An In atom (with a share of the trapped electrons; neighbours O at 2.13, 2.15, 2.18 and 2.53 Å; nearest metal In at 2.82 Å; 3.31 Å from the defect) at interstitial H (charge -1; as a hydroxyl; nearest metals In at 2.3 Å, Ga at 2.5 Å, In at 2.5 Å, Ga at 2.8 Å and Zn at 3.0 Å) in InGaZnO4 quenched into the amorphous state at 3 K ps⁻¹ was studied in HSE06 ΔSCF on r²SCAN geometries (remark: not checked against measurements; a learned potential made the glass; metals trap two of the electrons, and in HSE06 such forms are almost never as stable as charge +1; without the cell's charged background, about 0.2 eV higher per unit of positive charge), where its core-level In 3d binding-energy shift (relative to its element's mean in the defect-free film) equals -0.60 eV.
An In atom (neighbours O at 2.09, 2.14, 2.20 and 2.24 Å; H at 1.82 Å; nearest metal Ga at 3.17 Å; 1.82 Å from the defect) at an O vacancy holding two H (charge +2; as one H on metal and a hydroxyl; the missing O was bonded to 3 In; nearest metals In at 1.8 Å, In at 2.5 Å, In at 2.7 Å, Zn at 3.3 Å and In at 3.5 Å) in amorphous oxide with a metal composition of In:Ga:Zn = 3:1:1 was studied in HSE06 ΔSCF on r²SCAN geometries (remark: not checked against measurements; a learned potential made the glass; without the cell's charged background, about 0.2 eV higher per unit of positive charge), where its core-level In 3d binding-energy shift (relative to its element's mean in the defect-free film) equals 0.18 eV.
Within r²SCAN ΔSCF, a complex of Ga incorporated on the In sublattice and an O monovacancy in bixbyite In2O3 in Ia-3 (charge +2, on the In site with 6 O at 2.13 to 2.23 Å, atom: In with 5 O at 2.10 to 2.16 Å, 2.4 Å from the defect) (remark: such values missed their lab check, which had only other elements) is found to have a core-level In 3d binding-energy shift (relative to the same site in the perfect crystal) of 1.11 eV, a core-level In 3d binding-energy shift (relative to the mean over In's sites in the perfect crystal) of 1.07 eV, an initial-state part of the In 3d shift (relative to the same site in the perfect crystal) of 1.18 eV and a final-state (screening) part of the In 3d shift (relative to the same site in the perfect crystal) of -0.07 eV.
Within HSE06 ΔSCF on r²SCAN geometries, an In atom (with a share of the trapped electrons; neighbours O at 2.18, 2.19 and 2.21 Å; nearest metal Zn at 2.62 Å; 5.62 Å from the defect) at interstitial H (charge -1; as a hydroxyl; nearest metals Zn at 2.3 Å, Zn at 2.3 Å, Zn at 2.5 Å, In at 2.6 Å and Ga at 2.7 Å) in amorphous oxide with a metal composition of In:Ga:Zn = 5:1:6 (remark: not checked against measurements; a learned potential made the glass; it may ionize in a larger cell; metals trap two of the electrons, and in HSE06 such forms are almost never as stable as charge +1; includes a lasting rearrangement of the glass; without the cell's charged background, about 0.2 eV higher per unit of positive charge) is found to have a core-level In 3d binding-energy shift (relative to its element's mean in the defect-free film) of -0.67 eV.
An In atom (neighbours O at 2.01, 2.12, 2.17 and 2.59 Å; H at 1.69 Å; nearest metal Ga at 3.07 Å; 1.7 Å from the defect) at an O vacancy holding two H (charge 0; as two H on metals; the missing O was bonded to 2 In and 1 Ga; nearest metals In at 1.8 Å, Ga at 1.8 Å, In at 2.3 Å, Ga at 3.1 Å and Ga at 3.2 Å) in amorphous oxide with a metal composition of In:Ga:Zn = 1:3:2 was studied in HSE06 ΔSCF on r²SCAN geometries (remark: not checked against measurements; a learned potential made the glass), where its core-level In 3d binding-energy shift (relative to its element's mean in the defect-free film) equals 0.22 eV.
An In atom (bonded to 4 O at 2.02 to 2.06 Å; 3.6 Å from the defect's centre; 2.7 Å into the amorphous In2O3 from the interface) at an O vacancy with added 2 H (charge +4; 0.3 Å into the amorphous In2O3 from the interface) in a stack of amorphous HfO2 on amorphous In2O3 was studied in PBEsol ΔSCF on HSE06 geometries (remark: atoms' shifts narrowly missed their lab check; one small model of the interface; includes a wider rearrangement of the stack; atoms move off their sites; the passivant doesn't stay bonded at the defect), where its core-level In 3d binding-energy shift (relative to the mean line inside the amorphous In2O3 without the defect) equals 0.44 eV, its initial-state part of the In 3d shift (relative to the mean line inside the amorphous In2O3 without the defect) equals 0.40 eV and its final-state (screening) part of the In 3d shift (relative to the mean line inside the amorphous In2O3 without the defect) equals 0.04 eV.
An In atom (neighbours O at 2.04, 2.10, 2.17, 2.29 and 2.34 Å; nearest metal Zn at 3.05 Å; 2.49 Å from the defect) at interstitial H (charge +1; as a hydroxyl; nearest metals In at 2.5 Å, In at 2.6 Å, In at 2.7 Å, In at 2.7 Å and In at 3.0 Å) in amorphous oxide with a metal composition of In:Ga:Zn = 5:1:3 was studied in HSE06 ΔSCF on r²SCAN geometries (remark: not checked against measurements; a learned potential made the glass; without the cell's charged background, about 0.2 eV higher per unit of positive charge), where its core-level In 3d binding-energy shift (relative to its element's mean in the defect-free film) equals 0.82 eV.
An In atom (with a share of the trapped electrons; neighbours O at 2.10, 2.14, 2.25 and 2.41 Å; nearest metal Ga at 2.60 Å; 4.86 Å from the defect) at interstitial H (charge -1; as a hydroxyl; nearest metals Ga at 2.5 Å, In at 2.5 Å, Ga at 2.6 Å, Ga at 3.0 Å and Ga at 3.0 Å) in amorphous oxide with a metal composition of In:Ga:Zn = 2:3:1 was studied in r²SCAN ΔSCF (remark: not checked against measurements; a learned potential made the glass; it may ionize in a larger cell; metals trap two of the electrons, and in HSE06 such forms are almost never as stable as charge +1; without the cell's charged background, about 0.2 eV higher per unit of positive charge), where its core-level In 3d binding-energy shift (relative to its element's mean in the defect-free film) equals -0.56 eV.
Within r²SCAN ΔSCF, an In atom (neighbours O at 2.02, 2.05, 2.23, 2.29, 2.33 and 2.60 Å; nearest metal Ga at 3.24 Å; 2.66 Å from the defect) at interstitial H (charge +1; as a hydroxyl; nearest metals Ga at 2.5 Å, In at 2.7 Å, Zn at 2.7 Å, In at 2.9 Å and Ga at 2.9 Å) in amorphous oxide with a metal composition of In:Ga:Zn = 1:2:1 (remark: not checked against measurements; a learned potential made the glass; without the cell's charged background, about 0.2 eV higher per unit of positive charge) is found to have a core-level In 3d binding-energy shift (relative to its element's mean in the defect-free film) of 0.32 eV.
An In atom (neighbours O at 2.12, 2.15, 2.21 and 2.28 Å; H at 1.73 Å; nearest metal In at 3.28 Å; 1.73 Å from the defect) at interstitial H (charge -1; as H on metal; nearest metals In at 1.7 Å, Zn at 2.8 Å, In at 3.1 Å, Ga at 3.2 Å and Ga at 3.2 Å) in amorphous In-Ga-Zn oxide (In:Ga:Zn = 3:2:1) was studied in r²SCAN ΔSCF (remark: not checked against measurements; a learned potential made the glass; usually not the lowest form at this charge; without the cell's charged background, about 0.2 eV higher per unit of positive charge), where its core-level In 3d binding-energy shift (relative to its element's mean in the defect-free film) equals -0.44 eV.
An In atom (with a share of the trapped electrons; neighbours O at 2.09, 2.09 and 2.11 Å; nearest metal Ga at 2.61 Å; 2.21 Å from the defect) at an O vacancy holding one H (charge -1; as H on metal; the missing O was bonded to 3 In and 1 Ga; nearest metals In at 2.2 Å, In at 2.2 Å, Ga at 2.6 Å, In at 2.9 Å and In at 3.0 Å) in amorphous oxide with a metal composition of In:Ga:Zn = 4:1:1 was studied in r²SCAN ΔSCF (remark: not checked against measurements; a learned potential made the glass; metals trap two of the electrons, and in HSE06 such forms are almost never as stable as charge +1; includes a lasting rearrangement of the glass; without the cell's charged background, about 0.2 eV higher per unit of positive charge), where its core-level In 3d binding-energy shift (relative to its element's mean in the defect-free film) equals -0.23 eV.
The nearest metal to an H on metal at an O vacancy holding two H (charge +2) in amorphous In-Ga-Zn oxide (In:Ga:Zn = 4:2:3) was studied in HSE06 ΔSCF on r²SCAN geometries (remark: not checked against measurements; a learned potential made the glass; without the cell's charged background, about 0.2 eV higher per unit of positive charge), where its core-level In 3d binding-energy shift (relative to its element's mean in the defect-free film, mean over 4 sites where that is In) equals 0.15 eV, its core-level In 3d binding-energy shift (relative to its element's mean in the defect-free film, lowest of 4 sites where that is In) equals -0.16 eV and its core-level In 3d binding-energy shift (relative to its element's mean in the defect-free film, highest of 4 sites where that is In) equals 0.46 eV.
Within LAK ΔSCF on r²SCAN geometries, an In atom (with a share of the trapped electrons; neighbours O at 2.10, 2.12, 2.20, 2.30 and 2.39 Å; nearest metal In at 3.15 Å; 2.09 Å from the defect) at an O vacancy (charge 0; the missing O was bonded to 3 In; nearest metals In at 1.7 Å, In at 2.1 Å, In at 2.1 Å, In at 3.1 Å and In at 3.6 Å) in amorphous oxide with a metal composition of In:Ga:Zn = 10:1:1 (remark: not checked against measurements; a learned potential made the glass) is found to have a core-level In 3d binding-energy shift (relative to its element's mean in the defect-free film) of -0.01 eV.
An In atom (with a share of the trapped electrons; neighbours O at 2.05, 2.06 and 2.08 Å; nearest metal In at 2.66 Å; 2.49 Å from the defect) at interstitial H (charge -1; as a hydroxyl; nearest metals Zn at 2.2 Å, Zn at 2.3 Å, In at 2.5 Å, Zn at 2.7 Å and Zn at 2.9 Å) in amorphous oxide with a metal composition of In:Ga:Zn = 1:1:4 was studied in r²SCAN ΔSCF (remark: not checked against measurements; a learned potential made the glass; metals trap two of the electrons, and in HSE06 such forms are almost never as stable as charge +1; includes a lasting rearrangement of the glass; without the cell's charged background, about 0.2 eV higher per unit of positive charge), where its core-level In 3d binding-energy shift (relative to its element's mean in the defect-free film) equals -0.43 eV.
An In atom (neighbours O at 2.02, 2.07, 2.09, 2.23 and 2.37 Å; nearest metal Ga at 3.28 Å; 2.66 Å from the defect) at interstitial H (charge +1; as a hydroxyl; nearest metals Ga at 2.4 Å, In at 2.6 Å, In at 2.7 Å, In at 3.0 Å and Ga at 3.3 Å) in amorphous oxide with a metal composition of In:Ga:Zn = 2:2:1 was studied in r²SCAN ΔSCF (remark: not checked against measurements; a learned potential made the glass; includes a lasting rearrangement of the glass; without the cell's charged background, about 0.2 eV higher per unit of positive charge), where its core-level In 3d binding-energy shift (relative to its element's mean in the defect-free film) equals 0.39 eV.
An In atom (with a share of the trapped electrons; neighbours O at 2.09, 2.22, 2.25 and 2.47 Å; nearest metal Zn at 2.91 Å; 3.88 Å from the defect) at an O vacancy holding one H (charge -1; as H on metal; the missing O was bonded to 1 In and 3 Zn; nearest metals Zn at 2.0 Å, Zn at 2.1 Å, Zn at 2.4 Å, In at 2.5 Å and Zn at 3.1 Å) in a-InZnO (In:Zn = 1:3) was studied in r²SCAN ΔSCF (remark: not checked against measurements; a learned potential made the glass; it may ionize in a larger cell; metals trap two of the electrons, and in HSE06 such forms are almost never as stable as charge +1; includes a lasting rearrangement of the glass; without the cell's charged background, about 0.2 eV higher per unit of positive charge), where its core-level In 3d binding-energy shift (relative to its element's mean in the defect-free film) equals -0.68 eV.
An In atom (neighbours O at 2.11, 2.12, 2.12, 2.19, 2.30 and 2.33 Å; nearest metal Zn at 3.17 Å) in amorphous oxide with a metal composition of In:Ga:Zn = 3:1:2 (melt-quench model no. 3, without defects) was studied in HSE06 ΔSCF on r²SCAN geometries (remark: not checked against measurements; a learned potential made the glass), where its core-level In 3d binding-energy shift (relative to its element's mean in the defect-free film) equals -0.35 eV.
Within HSE06 ΔSCF on r²SCAN geometries, an In atom (with a share of the trapped electrons; neighbours O at 2.12, 2.15, 2.20 and 2.33 Å; nearest metal In at 2.95 Å; 5.94 Å from the defect) at interstitial H (charge -1; as a hydroxyl; nearest metals Zn at 2.2 Å, Zn at 2.4 Å, In at 2.6 Å, In at 2.6 Å and In at 2.7 Å) in a-InZnO (In:Zn = 1:1) (remark: not checked against measurements; a learned potential made the glass; metals trap two of the electrons, and in HSE06 such forms are almost never as stable as charge +1; includes a lasting rearrangement of the glass; without the cell's charged background, about 0.2 eV higher per unit of positive charge) is found to have a core-level In 3d binding-energy shift (relative to its element's mean in the defect-free film) of -0.06 eV.
An In atom (bonded to 3 O at 2.08 to 2.29 Å and 2 As at 2.64 to 2.76 Å; 0.3 Å into the In0.5Ga0.5As from the interface) in a stack of Al2O3 on the cation-terminated (001) face of In0.5Ga0.5As was studied in HSE06 ΔSCF (remark: atoms' shifts narrowly missed their lab check; one small model of the interface; the alloy is an ordered stand-in), where its core-level In 3d binding-energy shift (relative to the mean line inside the In0.5Ga0.5As) equals 0.02 eV.
Within HSE06 ΔSCF on r²SCAN geometries, an In atom (with a share of the trapped electrons; neighbours O at 2.08, 2.10 and 2.10 Å; nearest metal In at 2.83 Å; 3.16 Å from the defect) at an O vacancy holding one H (charge -1; as H on metal; the missing O was bonded to 2 In and 1 Ga; nearest metals Ga at 1.7 Å, In at 2.3 Å, In at 2.4 Å, Ga at 3.1 Å and In at 3.2 Å) in a-InGaO (In:Ga = 1:1) (remark: not checked against measurements; a learned potential made the glass; metals trap two of the electrons, and in HSE06 such forms are almost never as stable as charge +1; without the cell's charged background, about 0.2 eV higher per unit of positive charge) is found to have a core-level In 3d binding-energy shift (relative to its element's mean in the defect-free film) of -0.32 eV.
Within HSE06 ΔSCF on r²SCAN geometries, an In atom (neighbours O at 2.00, 2.06, 2.10, 2.18 and 2.33 Å; nearest metal In at 3.24 Å; 2.87 Å from the defect) at interstitial H (charge +1; as a hydroxyl; nearest metals In at 2.5 Å, In at 2.6 Å, In at 2.7 Å, In at 2.9 Å and In at 3.0 Å) in amorphous In-Zn oxide (In:Zn = 5:1) (remark: not checked against measurements; a learned potential made the glass; without the cell's charged background, about 0.2 eV higher per unit of positive charge) is found to have a core-level In 3d binding-energy shift (relative to its element's mean in the defect-free film) of 0.20 eV.
Within LAK ΔSCF on r²SCAN geometries, an In atom (neighbours O at 2.07, 2.08, 2.13, 2.15 and 2.15 Å; nearest metal Ga at 2.93 Å; 3.0 Å from the defect) at an O vacancy (charge +2; the missing O was bonded to 2 In and 2 Ga; nearest metals Ga at 2.0 Å, In at 2.4 Å, In at 3.0 Å, Ga at 3.1 Å and In at 3.3 Å) in a-InGaO (In:Ga = 1:5) (remark: not checked against measurements; a learned potential made the glass; includes a lasting rearrangement of the glass; without the cell's charged background, about 0.2 eV higher per unit of positive charge) is found to have a core-level In 3d binding-energy shift (relative to its element's mean in the defect-free film) of 0.38 eV.
An In atom (with a share of the trapped electrons; neighbours O at 2.20, 2.24, 2.27 and 2.33 Å; nearest metal Zn at 2.77 Å; 1.72 Å from the defect) at an O vacancy (charge 0; the missing O was bonded to 2 In and 2 Zn; nearest metals Zn at 1.7 Å, In at 1.7 Å, In at 2.3 Å, Zn at 3.0 Å and Ga at 3.5 Å) in amorphous oxide with a metal composition of In:Ga:Zn = 1:1:2 was studied in HSE06 ΔSCF on r²SCAN geometries (remark: not checked against measurements; a learned potential made the glass; the structure isn't a minimum in HSE06), where its core-level In 3d binding-energy shift (relative to its element's mean in the defect-free film) equals -0.19 eV.
Within LAK ΔSCF on r²SCAN geometries, an In atom (neighbours O at 2.04, 2.09, 2.14 and 2.17 Å; nearest metal Zn at 3.25 Å; 2.22 Å from the defect) at an O vacancy (charge +2; the missing O was bonded to 2 In and 1 Ga; nearest metals In at 2.2 Å, Ga at 2.7 Å, Zn at 2.7 Å, In at 2.7 Å and Zn at 3.0 Å) in amorphous oxide with a metal composition of In:Ga:Zn = 2:1:1 (remark: not checked against measurements; a learned potential made the glass; without the cell's charged background, about 0.2 eV higher per unit of positive charge) is found to have a core-level In 3d binding-energy shift (relative to its element's mean in the defect-free film) of 0.81 eV.
An In atom (with a share of the trapped electrons; neighbours O at 2.10, 2.13 and 2.59 Å; nearest metal In at 2.88 Å; 2.77 Å from the defect) at interstitial H (charge -1; as a hydroxyl; nearest metals Ga at 2.6 Å, In at 2.7 Å, In at 2.8 Å, In at 2.9 Å and Zn at 2.9 Å) in amorphous oxide with a metal composition of In:Ga:Zn = 1:4:1 was studied in r²SCAN ΔSCF (remark: not checked against measurements; a learned potential made the glass; metals trap two of the electrons, and in HSE06 such forms are almost never as stable as charge +1; includes a lasting rearrangement of the glass; without the cell's charged background, about 0.2 eV higher per unit of positive charge), where its core-level In 3d binding-energy shift (relative to its element's mean in the defect-free film) equals -0.32 eV.
An In atom (bonded to 5 O at 2.06 to 2.24 Å; 2.6 Å from the defect's centre; 4.1 Å into the amorphous InGaZnO4 from the interface) at an O vacancy (charge +2; 6.5 Å into the amorphous InGaZnO4 from the interface) in a stack of amorphous HfO2 on amorphous InGaZnO4 was studied in HSE06 ΔSCF (remark: atoms' shifts narrowly missed their lab check; one small model of the interface), where its core-level In 3d binding-energy shift (relative to the mean line inside the amorphous InGaZnO4 without the defect) equals 0.67 eV.
An In atom (with a share of the trapped electrons; neighbours O at 2.09, 2.16, 2.29 and 2.58 Å; nearest metal In at 2.76 Å; 2.74 Å from the defect) at an O vacancy holding one H (charge -1; as H on metal; the missing O was bonded to 1 In and 2 Zn; nearest metals Zn at 1.9 Å, Zn at 2.2 Å, In at 2.4 Å, In at 2.8 Å and Zn at 3.1 Å) in amorphous oxide with a metal composition of In:Ga:Zn = 2:1:3 was studied in r²SCAN ΔSCF (remark: not checked against measurements; a learned potential made the glass; it may ionize in a larger cell; metals trap two of the electrons, and in HSE06 such forms are almost never as stable as charge +1; without the cell's charged background, about 0.2 eV higher per unit of positive charge), where its core-level In 3d binding-energy shift (relative to its element's mean in the defect-free film) equals -0.27 eV.
An In atom (with a share of the trapped electrons; neighbours O at 2.16, 2.20, 2.25, 2.27 and 2.28 Å; nearest metal Ga at 2.98 Å; 1.94 Å from the defect) at an O vacancy (charge 0; the missing O was bonded to 2 In and 2 Zn; nearest metals Zn at 1.6 Å, Zn at 1.7 Å, In at 1.9 Å, In at 2.6 Å and Ga at 3.4 Å) in amorphous In-Ga-Zn oxide (In:Ga:Zn = 2:1:2) was studied in HSE06 ΔSCF on r²SCAN geometries (remark: not checked against measurements; a learned potential made the glass), where its core-level In 3d binding-energy shift (relative to its element's mean in the defect-free film) equals -0.20 eV.
Within r²SCAN ΔSCF, an In atom (with a share of the trapped electrons; neighbours O at 2.12, 2.12, 2.20 and 2.30 Å; nearest metal In at 2.84 Å; 4.92 Å from the defect) at interstitial H (charge -1; as a hydroxyl; nearest metals In at 2.6 Å, In at 2.7 Å, In at 2.8 Å, In at 2.9 Å and In at 3.1 Å) in a-InGaO (In:Ga = 3:1) (remark: not checked against measurements; a learned potential made the glass; it may ionize in a larger cell; metals trap two of the electrons, and in HSE06 such forms are almost never as stable as charge +1; without the cell's charged background, about 0.2 eV higher per unit of positive charge) is found to have a core-level In 3d binding-energy shift (relative to its element's mean in the defect-free film) of -0.25 eV.
An In atom (bonded to 5 O at 2.05 to 2.17 Å; 2.2 Å from the defect's centre; 1.1 Å into the amorphous In3GaZn2O8 from the interface) at an O vacancy (charge +2; 0.1 Å into the amorphous In3GaZn2O8 from the interface) in a stack of a-Al2O3 on a-In3GaZn2O8 was studied in r²SCAN ΔSCF on HSE06 geometries (remark: atoms' shifts narrowly missed their lab check; one small model of the interface; includes a wider rearrangement of the stack; atoms move off their sites), where its core-level In 3d binding-energy shift (relative to the same atom without the defect) equals 0.04 eV.